Computed values

At the r2SCAN level, a Ga atom (bonded to 4 O; 3.66 Å from the defect) at an O vacancy (charge 0; the missing O was bonded to 3 Ga; nearest metals Ga at 1.5 Å, Ga at 1.6 Å, Ga at 2.8 Å, Ga at 3.1 Å and Ga at 3.7 Å) in amorphous Ga-Zn oxide (Ga:Zn = 5:1) (remark: such values missed their lab check; a learned potential made the glass) shows a C_Q(⁷¹Ga) of 15.7 MHz and a quadrupolar asymmetry parameter ηQ of 0.71. At the r2SCAN level, a Ga atom (bonded to 5 O at 1.87 to 2.02 Å) in amorphous form of Ga2O3 (defect-free, melt-quenched sample 5) (remark: such values missed their lab check; a learned potential made the glass) shows a C_Q(⁷¹Ga) of 11.5 MHz and a quadrupolar asymmetry parameter ηQ of 0.59.